Calculated properties

We ran DFT (PBE) on Be12Mn (space group I4/mmm) and found that its magnetic moment is 0.10 μB/atom. When Pt$_2$Si (space group P6$_3$/mmc, No. 194) (at 10 GPa) is calculated with DFT (PBEsol), the density of states within about 0.2 eV of the Fermi level is 0.435 states/eV per atom.